DFT results

1. shorted capacitor of polar (Pca21) Hf0.5Zr0.5O2 (001) on Ti-ended TiN(111) and under Nb-ended NbN(111), 8 cation planes thick, ordered alloy, rock-salt TiN and rock-salt NbN strained to fit the film, abrupt single-domain model, polarization counted from cubic fluorite: r2SCAN+rVV10 (remark: not checked against measurements) lower principal strain of the bottom electrode to fit the film (positive if tensile) 1.2 %, higher principal strain of the bottom electrode to fit the film (positive if tensile) 1.4 %, lower principal strain of the top electrode to fit the film (positive if tensile) -3.0 %, higher principal strain of the top electrode to fit the film (positive if tensile) -2.7 %